Calculations on a free-standing 0.47 nm diameter [110] nanowire of NiSi2 (space group Fm-3m) (5 atoms per repeat, as Ni2Si3, 300 K, current along the wire) with DFT (r2SCAN) (remark: not checked against measurements; magnetic here, unlike the bulk, perhaps spuriously; its moments gain little, and may vanish with more k-points) yield a Sharvin conductance of 2.49 G₀, an area-specific ballistic conductance G_bal/A of 1.13 ×10¹⁵ S/m², a ballistic conductance per unit area normalised by its bulk value of 2.05, a conductivity relative to bulk at the same constant relaxation time of 1.79 and a G↑/(G↑ + G↓) in the ballistic limit (↑ = majority spin) of 21 %.
Calculations on one Pd atom on free-standing single-layer trigonal-prismatic (1H) MoS₂ with one top-face S vacancy, at 4% biaxial tensile strain (where the adatom comes to rest after approaching the upper face) with r2SCAN+rVV10 (remark: this method missed its lab check) yield an atom height above the monolayer mid-plane of 1.75 Å.
With hybrid DFT (HSE06), we obtain for an adatom of Cl on free-standing monolayer MoSi2N4 (remark: such values missed their lab check) a transition level ε(+1/0) measured from the VBM of -0.16 eV, a transition level ε(+1/0) measured down from the CBM of 2.44 eV, an ε(+1/0) − E_vac of -5.96 eV, a transition level ε(0/-1) measured from the VBM of 0.81 eV, a transition level ε(0/-1) measured down from the CBM of 1.47 eV and an ε(0/-1) − E_vac of -4.98 eV.
Calculations on the dissociative attachment process e + AlH(SiH₃) → H⁻ + Al(SiH₃) in the gas phase with ωB97M-V//ωB97X-D3(BJ) (remark: not checked against measurements) yield a thermochemical threshold Eth(0 K) of 1.28 eV.
With hybrid DFT (HSE06), we obtain for substrate-free 1L 2H-WSe₂ with one Hf adatom (remark: the same atoms are lower as another defect; such sites, shapes and spins missed their lab check) a M_tot (spin only, q = +2) of 2 μB, a Hf–Se bond length to the nearest neighbor (q = +2) of 2.57 Å, a h_Hf above the outer atomic plane (q = +2) of 1.65 Å, a QB(Hf) at q = +2 of 1.41 e, a M_tot (spin only, q = +1) of 3 μB and a Hf–Se bond length to the nearest neighbor (q = +1) of 2.65 Å.
With CCSD(T)//ωB97X-D3(BJ), we obtain for the gas-phase dissociation HCOOMe → OCH3 + HCO (parent molecule: methyl formate) (remark: not checked against measurements) a D_0 of 4.25 eV.
Calculations on atomic O adsorbed on Cu(100), with half a layer of Cl in fourfold hollows (c(2×2)) (coverage 0.99 per nm²) with RPBE (remark: not checked against measurements) yield an Ead (negative values indicate attraction to the surface) of -3.39 eV and an adsorption energy relative to ½ O₂ of -0.49 eV.
Calculations on gaseous iPr⁺ (singlet, cation of: isopropyl radical) with ωB97X-D3(BJ) yield a minimum C-H bond length of 1.089 Å, a maximum C–H bond length of 1.117 Å and a C–C bond distance of 1.437 Å.
With r2SCAN with spin–orbit coupling + Boltzmann transport with a constant mean free path, we obtain for orthorhombic Cs₅Cd₂Tl₁₁ (space group Amm2, orthorhombic) (crystal structure from r2SCAN, cell edges a, c, b in order of increasing length) (remark: the same calculation in r2SCAN missed its lab check; so anisotropic that a polycrystal's value can lie far from the mean) a Hall carrier density at 295 K from the absolute value of the average Hall coefficient of 0.0470 ×10²² cm⁻³ and a μH(295 K) per nm of mean free path of 10.7 cm²/(V s).
With RPBE//r2SCAN+rVV10, we obtain for the reaction Et2S → C4H9S* + H* (by C-H scission, on the surface's metal atoms; Et2S = diethyl sulfide) on bare TiN(100) (1.16 nm² cell) (remark: not checked against measurements) a ΔEr for forming the adsorbed products from the non-interacting reactants of 0.96 eV.
With HISS, we obtain for an N vacancy near the interface of Si₃N₄ on polar GaN surfaces (5.5 Å deep in a-Si₃N₄ on Ga-face GaN (0001), interface 1, 3 Si neighbours) (remark: one site in one model; a metastable level in HSE06; includes a wider rearrangement of the stack; the defect moves or rebonds away from this site; not converged with the cell's size; the same calculation in HSE06 missed its lab check) a thermodynamic charge transition level ε(0/-1) referenced to the GaN valence band maximum of 2.01 eV.
Calculations on CHNH adsorbed on Si-terminated ZrSi2(021) (axes c < a < b) with optB88-vdW//rev-vdW-DF2 (remark: the same calculation in rev-vdW-DF2 missed its lab check) yield a formation energy (gas-phase references: CH₄, NH₃, H₂) of 0.89 eV.